Calculated properties

According to r2SCAN+rVV10, the band of the symmetric Si-O stretch of OH bonded to Si (mixed with the bend of OH bonded to Si; one mode per cell) on amorphous SiO2 with 2.1 OSiMe3 and 2.1 OH per nm² (1.5 nm² cell) (remark: one small patch, and a learned potential made the glass) has a d_avg of the bonds involved in the stretching mode of 1.615 Å, a Cartesian spring constant between the bonded atoms along the internuclear axis of 28.4 eV/Å² and a relative weight of the specified vibration in the band of 45 %.